Computed values

According to ωB97M-V/SMD//B3LYP-D4, the fourth transition state in the aqueous cleavage of the Si-O bond of Si(OH)2F-OSi(OH)3 (a cluster model of SiO2) by water (2 further explicit waters, in pure water, associative path; at this point: Si-O breaks) has a bond order (Wiberg) of the Si–O linkage to the departing fragment of 0.22, an IAO-derived charge of the silicon center of 1.96 e and a charge of the departing O atom in the intrinsic atomic orbital basis of -0.88 e.

According to HSE06, O on As's site in InAl3As4 (P-43m) (an ordered alloy) (remark: this method missed its lab check) has a highest stable charge state of 1 e and a lowest value of q among the stable charge states of -1 e.

According to HSE06-D3(BJ)//r²SCAN+rVV10 with a CCSD(T) cluster correction, the etch step (*O)2Si(CH3)2 + HF(g) + NH3(g) → (*O)SiF(CH3)2 + *OH + NH3(g) (HF breaking the Si-O back bond, with NH3 as the proton's relay) on amorphous SiO2 with 4.1 Si-CH3 per nm² (at the Si that starts bonded to O at 1.64, O at 1.65, C at 1.84 and C at 1.85 Å, whose 1.64 Å bond breaks, 1.45 nm² cell) (remark: not checked against measurements; a better way to the gas may need less; may include the release of crowding strain; one patch of a glass that a learned potential made; one site of one small amorphous model) has a desorption energy of the gas-phase product of 0.60 eV.

According to ωB97M-V/SMD//B3LYP-D4, the aqueous cleavage of the Si-Si bond of Si(SiH3)2(OH)-SiH3 (a cluster model of silicon) by OH⁻ (no further explicit waters, etchant at 1 mol/L, associative path) (remark: this method missed its lab check; with so few waters the barrier may be far off) has a Gibbs free energy barrier at 25 °C (largest rise from the reactants or any preceding minimum) of 58.1 kJ/mol and a log10 of the reaction rate per bond in 1/s from the Eyring equation at 25 °C with 1 M etchant of 2.6.

At the LC-ωPBE-D3(BJ)/SMD//B3LYP-D4 level, the aqueous cleavage of the Ti-O bond of Ti(OH)F2-OTi(OH)3 (a cluster model of TiO2) by H2O2 (keeping its O-O bond) (3 further explicit waters, etchant at 1 mol/L, a path on which the metal first binds the new group) (remark: this method missed its lab check; includes the metal's uptake of water; the metal may hold too few waters; forms with a further bridge, which can be much lower, were left out) shows a ΔG(separated reactants → reactant complex) at 25 °C of -11.8 kJ/mol, a ΔG_TS1 relative to the sum of the isolated reactants (Ti–O bond making, T = 25 °C) of 6.4 kJ/mol, a ΔG for forming the first intermediate, with the bond unbroken and a new non-water ligand on the metal, from the separate reactants at 25 °C of -6.8 kJ/mol, a ΔG(separated reactants → TS2) at 25 °C (H transfer) of -8.2 kJ/mol, a G(INT2) − G(separated reactants) at 25 °C (bond intact, new non-aqua ligand on the metal) of -27.1 kJ/mol and a ΔG(separated reactants → TS3) at 25 °C with 2 H transfers in TS3 of -19.9 kJ/mol.

According to r²SCAN+rVV10, one N2 molecule in LaAlO₃ (amorphous) (at one cell's lowest site, centred 2.5 Å from the nearest atom of the undisturbed glass, closest contact N to O 2.54 Å, at rest) (remark: a learned potential made the glass) has a QTAIM charge of the molecule of -0.10 e, a molecular bond distance d_mol of 1.113 Å, a max. glass-atom displacement of 0.28 Å and a host strain energy of 0.27 eV.

At the r2SCAN level, the recoil ejection of HfF from the surface of (-111) surface of monoclinic HfO₂, hydroxylated with 2.3 terminal and 2.3 bridging OH groups per nm², after exchange of OH for F at 3.1 per nm² (kick along the outward normal to the group HfF as a whole, which has 5 Hf-O and 1 Hf-F bonds to the surface and whose Hf lies 1.85 Å below the highest atom, 1.31 nm² cell at 0 K) (remark: not checked against measurements) shows an energy required to fully detach neutral HfF without re-optimisation of either fragment of 20.57 eV.

At the LAK on r²SCAN geometries level, an O atom (bonded to 1 In, 1 Ga and 1 Zn; 3.38 Å from the defect) at interstitial H (charge -1; as a hydroxyl; nearest metals In at 2.4 Å, In at 2.6 Å, Zn at 2.6 Å, Zn at 2.8 Å and Ga at 2.9 Å) in a-InGaZnO₄ model prepared by cooling at 270 K/ps (remark: such values missed their lab check; a learned potential made the glass; it may ionize in a larger cell; metals trap two of the electrons, and in HSE06 such forms are almost never as stable as charge +1; includes a lasting rearrangement of the glass) shows an oxygen-17 quadrupolar coupling C_Q of 4.32 MHz.